Simulation summary

r²SCAN run on W2C [P-31m], O trapped at a vacancy of C, the lowest of the inequivalent C sites, O next to 4 W and 2 C finished: lowest of the three local vibrational mode energies of O (host atoms fixed) = 72 meV, O LVM energy (middle of 3 modes, fixed host) = 74 meV, highest of the three localised-mode energies of oxygen (frozen host) = 89 meV